Calculated properties

formula & theory & d$_{TS}$(Mo-N), breaking bond [Å] & ν‡ (magnitude of the imaginary frequency, fixed slab) [cm⁻¹] & net adsorbate charge at the transition state from Bader analysis [e] & zero-point energy correction to the forward activation energy [eV] \\
\hline
the reaction Mo(N(CH3)2)(NH)* → Mo(N(CH3)2)* + NH* on Mo/N-terminated β-Mo2N(001) & rev-vdW-DF2 & 2.94 & 289 & -0.82 & -0.05 \\